Computed values

revPBE0 run on tetragonal GaNbO4 in I41md finished: computed band-gap energy = 4.3 eV
HSE06 run on orthorhombic TaMoAuPt in Pmmm, fixed TaMoRhPt cell finished: computed band-gap energy = 0.0 eV
rVV10 run on monoclinic Bi2Se2ICl in Cm finished: computed band-gap energy = 1.1 eV
PBEsol+DMFT run on orthorhombic Mo3AlGa2Sb3 in Fmm2, (100) plane strained biaxially by -0.8% finished: computed band-gap energy = 0.0 eV
HSE06 run on trigonal Zr3S4Se2 in P3m1 finished: computed band-gap energy = 1.3 eV
LDA run on monoclinic C3IN in P21/m, under an applied pressure of 1.5 GPa finished: computed band-gap energy = 2.3 eV
HISS run on Y10PN in P2/m, +1% biaxial strain in the (001) plane finished: computed band-gap energy = 0.0 eV
rev-vdW-DF2 run on tetragonal KGaSnS4 in I-4, (001) plane strained biaxially by -0.75% finished: computed band-gap energy = 2.3 eV [experiment: unstrained KGaSnS4 (cubic, Pa-3): band gap 2.1 eV]